{"formula": "trigonal Pb₂Mo₃C₃Sn₂", "sg": "P3m1", "xc": "DFT-PBE", "density of states N(E) averaged over approximately EF ± 0.2 eV [states/eV per atom]": 0.488}
{"formula": "orthorhombic RuPtO₄", "sg": "Cmmm", "xc": "SevenNet-l3i5 (machine-learned potential)", "volume [A^3/atom]": 11}
{"formula": "rhombohedral InGaPSb", "sg": "R3m", "xc": "r2SCAN0", "calculated energy band gap [eV]": 1.3}
{"formula": "orthorhombic Pd₅AuSn₂", "sg": "Pmm2", "case": "at 2.5 gigapascals", "xc": "DFT-PBE", "volume [A^3/atom]": 17}
{"formula": "orthorhombic HfMoCo₂Si₂", "sg": "Pmc2₁", "case": "(001)-plane biaxial strain: +0.75%", "xc": "WC", "density of states N(E) averaged over approximately EF ± 0.4 eV [states/eV per atom]": 0.604}
{"formula": "rock-salt HfN", "sg": "Fm-3m", "case": "on the lattice of ScN", "xc": "PET-MAD-S 1.6 (machine-learned potential)", "bulk modulus B0 [GPa]": 272, "experiment": "unstrained HfN (Fm-3m): bulk modulus 260 GPa"}
{"formula": "tetragonal MnFeCo₆", "sg": "P4/mmm", "xc": "MEAM (force field)", "volume [A^3/atom]": 11}
{"formula": "W3NbS8", "sg": "P-6m2", "case": "+3% biaxial strain in the (0001) plane", "xc": "LDA+SOC", "remark": "doubtful", "density of states N(E) averaged over approximately EF ± 0.4 eV [states/eV per atom]": 0.193}
{"formula": "orthorhombic GaAlPSb", "sg": "Pmm2", "xc": "PBE0", "calculated energy band gap [eV]": 1.7}
{"formula": "monoclinic Pb₂ZrHfO₆", "sg": "Cm", "xc": "DFT-PBEsol", "remark": "doubtful: it includes the strain energy of another functional's geometry", "E_form [eV/atom]": -2.6}
{"formula": "Hf2Zr2Se5Te3", "sg": "Pm", "case": "+2.4% biaxial strain in the (100) plane", "xc": "PBE+D3(BJ)", "density of states N(E) averaged over approximately EF ± 0.4 eV [states/eV per atom]": 0.205, "strain energy per atom [meV atom⁻¹]": 6.444, "average in-plane normal stress (+ tensile, − compressive) [GPa]": 1.620}
{"formula": "monoclinic Pb₆OS₅", "sg": "C2/m", "xc": "DFT-PBE", "remark": "doubtful", "electron effective mass [mₑ]": 0.13}